Simulation summary

KCrW₂O₈ in P3̄m1
functional: r²SCAN+U
max. atomic-sphere spin moment ms: 2.38 μ_B

Sc₄Mg₃ in I4/mmm
functional: r2SCAN
⟨V_Bader⟩(Sc): 20.0 Å^3
⟨V_Bader⟩(Mg): 26.4 Å^3

NiAl₂Si in P3̄m1
functional: r2SCAN
ε″ (interband, 0.5 eV): 29
ε″ (interband, 0.75 eV): 15
ε″ (interband, 1 eV): 15
ε″ (interband, 1.25 eV): 19
ε″ (interband, 1.5 eV): 22
ε″ (interband, 2 eV): 16

La₂Zn₃ in Cmcm
functional: r2SCAN
formation enthalpy: -0.3 eV/atom